When SiOC(CH3)(CHC(CH3)(O)) adsorbed on Co/Si-terminated CoSi(100) is calculated with rev-vdW-DF2 (remark: some starts fell apart, so it may be short-lived), the d(O–Si) in the adsorbate is 1.73 Å. We ran rev-vdW-DF2 on SiOC(CH3)(CHC(CH3)(O)) adsorbed on Si-terminated PtSi(011) (axes b < a < c) and found that its d(O–Si) in the adsorbate is 1.65 Å. When SiH3OCH(CH2N(CH3)2)(CH3) adsorbed on Ni-terminated δ-Ni2Si(100) (axes b < a < c) is calculated with rev-vdW-DF2 (remark: some starts fell apart, so it may be short-lived), the d(O–Si) in the adsorbate is 1.67 Å and the largest Si-H bond length inside the adsorbate is 1.81 Å. When SiCl2OC(CH3)(CHC(CH3)(O)) adsorption on Ni/Si-terminated NiSi(111) is calculated with rev-vdW-DF2 (remark: the surface itself rearranges), the d(O–Si) in the adsorbate is 1.67 Å and the largest Si-Cl bond length inside the adsorbate is 2.12 Å. When SiH3OC(CH3)(CHC(CH3)(O))* on Mo(321) is calculated with rev-vdW-DF2 (remark: a lower, chelated state may have been missed; some starts fell apart, so it may be short-lived), the d(O–Si) in the adsorbate is 1.71 Å and the largest Si-H bond length inside the adsorbate is 1.74 Å. When SiOC(CH3)(CHC(CH3)(O)) adsorbed on Si-terminated MnP-type RhSi(011) (axes b < a < c) is calculated with rev-vdW-DF2, the d(O–Si) in the adsorbate is 1.64 Å.